DFT results

According to transition-state theory on HSE06-D3(BJ)//r2SCAN+rVV10 (no better than guessing on published processes), the initial uptake of tricarbonyl(trimethylenemethane)ruthenium with no inhibitor on NH2/NH-terminated a-Si3N4 (4.3 and 4.3 nm⁻², respectively) versus OH-terminated a-SiO2 (4.1 nm⁻²) (p_precursor = 10 Pa) (remark: r2SCAN+rVV10 missed its lab check on sticking probabilities; first steps on ideal surfaces, not a film's selectivity; one patch of a glass that a learned potential made; the limits are for a further step that takes 1 s or no time; the reference surface relaxed to a lower form; the slab has a lower form; this approach missed its lab check on selectivity) has a lower-bound estimate of the decadic logarithm of the uptake-rate ratio of Si3N4 to SiO2 at 150 °C of -5.6, a lower-bound estimate of the decadic logarithm of the uptake-rate ratio of Si3N4 to SiO2 at 250 °C of -6.3, a lower-bound estimate of the decadic logarithm of the uptake-rate ratio of Si3N4 to SiO2 at 350 °C of -5.0, an upper estimate of the log10 relative uptake rate, Si3N4 versus SiO2, at 150 °C of -2.3, an upper estimate of the log10 relative uptake rate, Si3N4 versus SiO2, at 250 °C of 0.5 and an upper estimate of the log10 relative uptake rate, Si3N4 versus SiO2, at 350 °C of 2.7.